Simulation summary

Pb substituting for Ga in wurtzite GaAs [P63mc] (1 in 24) was studied in MACE-MPA-0 (machine-learned potential), where its energy of substitution equals 1.3 eV.

Within PBE+D3(BJ), As_Se (site 4 of 7) in ordered AlSe₀.₈₇₅S₀.₁₂₅ [P3m1, #156] (1-in-28 replacement) is found to have an energy of substitution of 1.9 eV.

B_C (next to 4 Si) in ordered Ge₀.₅SiSn₀.₅C [P3m1, #156] (1-in-8 replacement) was studied in r²SCAN, where its energy of substitution equals -0.8 eV.

Within GGA-PBE, Sb_Si (site 2 of 3) in ordered Sn₀.₂₅Si₀.₇₅C [P3m1, #156] (1-in-12 replacement) (remark: doubtful: it includes the strain energy of another functional's geometry) is found to have an energy of substitution of 3.9 eV.